Simulation summary

Al1 Ga2 Pt3 Zr3 (space group Amm2, #38) by r2SCAN meta-GGA (remark: doubtful: the cell and its end members may not have kept one structure) => ZrPtGa–ZrPtAl mixing energy (P-62m endmembers as reference) 0.374 meV per atom